Computed values

Compound & Space group & Case & Method & Result \\
\hline
CSi₃ (112̄0) & R3m & thickness t = 10.0 Å & PBEsol & average nearest-neighbor distance 2.004 Å; height difference between the highest and lowest nuclei in the film 9.914 Å; separation of the closest pair of atoms 1.834 Å \\
ZrSnS₄ (110) & Imma & thickness t = 7.6 Å & PBEsol & E_vac − E_CBM 5.21 eV \\
Mg₄AsCl₅ & P6̄2m & - & r2SCAN & unit-cell edge length a 7.465 Å; c-axis lattice parameter 5.146 Å; density ρ 2.336 g/cm³; average nearest-neighbor distance 2.518 Å; mean Cl–neighbor distance (3 nearest neighbors) 2.533 Å \\
Cu₂NF & P4̄m2 & C(N) center, 25% C doping & PBE & density of states within about 0.4 eV of the Fermi energy 0.313 states/eV per atom \\